4H-carborundum (space group P63mc), complex of aluminum substituting for silicon and magnesium substituting for silicon (AlSi–MgSi), 4H polytype, charge 0, spin 3/2, on the hexagonal site of Si and the quasi-cubic site of Si, about Cs symmetry, nucleus: Al with 4 C at 1.96 to 1.99 Å, part of the defect, 1.96 Å from the atom with the most spin; r2SCAN on HSE06 geometries (remark: the isotropic part lacks core polarization); ²⁷Al isotropic hyperfine coupling constant: -8.61 MHz; ²⁷Al dipolar hyperfine coupling b (A∥ = a_iso + 2b): 1.07 MHz